formula & symmetry & case & method & remark & result \\
\hline
diffusive transport of aluminum along the Rh(111)/TiN(111) coincidence interface (TiN terminated by Ti) & - & 16:13 coincidence cell, rotation angle 13.9°, TiN strained by -0.4% and -0.4% & DFT (r2SCAN) & this method missed its lab check; an idealized interface; metastable, as the host can rebuild around the defect & segregation energy from its most stable site in bulk Rh (negative if bound) 0.02 eV \\
gas-phase dissociative electron attachment e⁻ + Hf(NMe2)3(OAc) → Hf(NMe2)2(OAc) + NMe2⁻ & - & - & ωB97M-V//ωB97X-D3(BJ) & not checked against measurements & thermochemical threshold energy at 0 K 3.75 eV \\
diffusion of the pair of substitutional C and a vacancy on N sites in bulk rock-salt TiN & - & - & DFT (r2SCAN) & not checked against measurements & migration barrier 4.55 eV \\
bare Ag(111) & - & ordered monolayer of the amine C12H27N (R-NH2 → RNH2*, R = dodecyl), 4.63 molecules per nm², 1 per cell & optB88-vdW on rev-vdW-DF2 geometries & this kind of calculation missed its lab check; such changes were mostly too negative; noisy by about 0.05 eV & change in work function on coating -2.49 eV \\
aminated monoclinic HfO2(001), with 3.8 bridging NH2 and 3.8 bridging OH per nm² & - & surface O atom (bonded to 2 Hf, and to B of the adsorbate; 0.3 Å below the adsorbate-free surface's top heavy atom) beside intact adsorbed BF3, coverage 0.95 per nm² & HSE06 ΔSCF on r2SCAN+rVV10 geometries & its lab check passed, but had no case like this; the surface is metastable, as it has a lower form & core-level O 1s binding energy (from the vacuum level of the adsorbate-free surface, calibrated to one measured line) 535.70 eV; core-level O 1s binding-energy shift (relative to the substrate's own line) 1.01 eV \\
H_i in a-In-Zn-O (In:Zn = 5:1) & - & simulation cell of 174 atoms, sample ID 4 & HISS + transition-state theory with r2SCAN prefactors & a learned potential made the glass; the activation energy is too high, to judge by measurements & log10 of the diffusivity's Arrhenius prefactor in cm²/s (charge +1, 100 to 400 °C) -0.5 \\
HfSiO$_4$ & I4$_1$/amd & Mn atom occupying a Hf lattice site (MnHf), charge +1, spin 2, about Cs symmetry, nucleus: O with 1 Si at 1.57 Å and 1 Hf at 2.07 Å, 2.74 Å from the atom with the most spin & r2SCAN on HSE06 geometries & the ground state is unsure & quadrupole coupling eQVzz/h of ¹⁷O 3.45 MHz; net spin on the atom (in its Voronoi cell) 0.159 electrons \\
germanium (100)-(2×1) surface with one SH group and one hydrogen atom per dimer and the groups lined up on one side of the row & - & band of the S-H stretch of weakly hydrogen-bonded SH bonded to Ge (mixed with the S-H stretch of SH bonded to Ge; one mode per cell) at the reacting site before the step S-H* + Hf(NMe2)4 → S-Hf(NMe2)3* + HNMe2, in-plane cell area of 1.3 nm² & DFT-PBEsol & - & harmonic wavenumber 2527 cm-1 \\
TaN & P-6m2 & free-standing 1.3 nm thick (0001) film, 9 atomic layers, both faces Ta-terminated, with 6.7 H atoms/nm² adsorbed in an ordered layer on the top face, 300 K, current along [1-100] & RPBE on rescaled r2SCAN geometries & not checked against measurements; a slightly lower magnetic state may exist & ballistic conductance per width (Fermi level shifted by -0.2 eV) 6.84 G₀/nm; ballistic conductance per width (Fermi level shifted by -0.1 eV) 6.00 G₀/nm; ballistic conductance per width (Fermi level shifted by +0.1 eV) 4.56 G₀/nm; ballistic conductance per width (Fermi level shifted by +0.2 eV) 4.24 G₀/nm \\
gas-phase activation of H$_2$O by Cu(acac) to give the oxidative addition product CuH(acac)(OH) & - & acac: acetylacetonate & ωB97X-D3(BJ) & a species has a lower, rearranged form & O-H distance (broken bond, in the product) 2.03 Å; O-H Mayer bond order (broken bond, in the product) 0.09; Cu-O distance (new bond in the product) 1.77 Å; Cu-O Mayer bond order (new bond in the product) 1.03; Cu-H distance (new bond in the product) 1.41 Å; Cu-H Mayer bond order (new bond in the product) 0.81 \\
YAG (Y3Al5O12) & Ia-3d & interstitial Li & DD-RSH-CAM & a lower state may be missing; this method missed its lab check on levels & emission width at 300 K (hole capture at charge 0) 0.68 eV \\
alpha-quartz SiO$_2$ & - & defect pair of a S atom occupying an O lattice site and a S atom occupying an O lattice site (SO–SO), charge +1, spin 1/2, about C2 symmetry, nucleus: O with 2 Si at 1.60 to 1.62 Å, 2.89 Å from the atom with the most spin, mean of 2 alike & hybrid DFT (HSE06) & - & principal ¹⁷O hyperfine value (smallest in size) -6.01 MHz; principal ¹⁷O hyperfine value (middle in size) -6.07 MHz; principal ¹⁷O hyperfine value (largest in size) -16.8 MHz; core-polarization part of the isotropic ¹⁷O hyperfine coupling 2.69 MHz \\
amorphous hydrogenated silicon carbonitride (a-SiCN:H) containing 21 at.% hydrogen (Si$_{46}$N$_{32}$C$_{26}$H$_{28}$ model) & - & reaction Si-H + HCl → Si-Cl + H2 of one molecule with one Si-H bond, at one 1.49 Å bond picked for a low transition state and for a low product, with the attacked Si bonded to 1 H, 2 N and 1 C, and the leaving H to 1 Si & transition-state theory on r2SCAN+rVV10 & not checked against measurements; the glass is a bond-switching model; this glass's gap and easiest reactions may be those of defects; may be several orders of magnitude too high; no tunnelling or back reaction & log10 of the rate constant in s⁻¹ (once the molecule is beside the bond, 25 °C) -4.4; log10 of the rate per bond in s⁻¹ (in equilibrium with the gas at 1 bar, 25 °C) -7.8 \\
gas-phase oxidative addition NbHCp2 + HI → NbH2Cp2I & - & - & ωB97X-D3(BJ) & - & Hirshfeld charge on the Nb in the product 0.46 e \\
Ga-Zn-O in the amorphous phase (Ga:Zn at. ratio 1:1) & - & O atom (neighbours Zn at 1.98 Å (which has 4 O), Zn at 1.98 Å (4 O), Zn at 2.01 Å (4 O), Zn at 2.03 Å (4 O); 2.69 Å from the defect) at an O vacancy (charge +2; the missing O was bonded to 1 Ga and 2 Zn; nearest metals Zn at 1.9 Å, Ga at 2.4 Å, Zn at 2.4 Å, Ga at 2.7 Å and Zn at 2.8 Å) & r2SCAN with a full core hole & such values missed their lab check; a learned potential made the glass & shift of the onset of the O K-edge absorption (relative to the same atom without the defect) 0.43 eV; shift of the centroid of the O K-edge absorption (relative to the same atom without the defect) -0.06 eV \\
Ru substitution for Si at the (114)[1$\bar{1}$0] symmetric tilt GB in C11b-type MoSi$_2$ & - & 1 solute atom per 0.81 nm² & RPBE & not checked against measurements; the fracture surfaces are metastable & Rice-Wang change in the work of separation per solute atom (negative if embrittling) (solute at its most stable site on either fracture surface) 1.22 eV \\